| Crystal | Case | Functional | Remark | H_rel (298 K, separated reactants as zero) [kJ mol⁻¹] |
|---|---|---|---|---|
| product complex of the gas-phase ligand exchange Mo((CH3)3CN)2(N(CH3)2)2 + SiH2Cl2 → MoH((CH3)3CN)2(N(CH3)2) + SiHCl2N(CH3)2 | spin singlet | r²SCAN-D4//ωB97X-D3(BJ) | not checked against measurements | -47.0 |
| reactant complex of the gas-phase protolysis Rh(EtCp)(cod) + HCl → Rh(cod)Cl + EtCpH | singlet; EtCpH: 1-ethylcyclopentadiene, cod: 1,5-cyclooctadiene | PW6B95-D3(BJ)//ωB97X-D3(BJ) | not checked against measurements | -29.0 |
| reactant complex of the gas-phase protolysis Ir(Me-amd)(CO)2 + CH3OH → Ir(CH3O)(CO)2 + HMe-amd | singlet; HMe-amd: N,N'-dimethylacetamidine, Me-amd: N,N'-dimethylacetamidinate | PBE0-D3(BJ)//ωB97X-D3(BJ) | not checked against measurements | -26.3 |
| entrance-channel complex of the gas-phase PtCl2(CO)2 + HF → PtHCl2F(CO)2 oxidative addition | spin singlet | ωB97M-V//ωB97X-D3(BJ) | not checked against measurements | -26.9 |